Computed values

InCd3AgS5 (P1, no. 1); HSE06; theoretical direct band gap: 1.84 eV; theoretical band gap including spin-orbit coupling: 1.83 eV
CdZn4Te5 (P3m1); r2SCAN+rVV10; volume: 29.4 Å3/atom
Sc8As4S3 (C2/m, no. 12), (010) face; PBEsol; γ_surf: 0.73 J/m^2
IrCo (Pmma, no. 51), (001) face; r2SCAN; γ_surf: 2.51 J/m^2